When InAlAsBi (Pmmn, no. 59) is calculated with r2SCAN-L (remark: doubtful: it includes the strain energy of another functional's geometry), the heat of formation is 0.0 eV/atom.
We ran SCAN on ordered GaP0.8Sb0.2 (R3m, no. 160) (remark: doubtful: it includes the strain energy of another functional's geometry) and found that its heat of formation is -0.3 eV/atom.
We ran DFT-LDA on In4SSe3Te2 (R3m) (remark: doubtful: it includes the strain energy of another functional's geometry) and found that its heat of formation is -0.4 eV/atom.
We ran MACE-MPA-0 (machine-learned potential) on K2TlPBr6 (R-3) and found that its heat of formation is -1.1 eV/atom.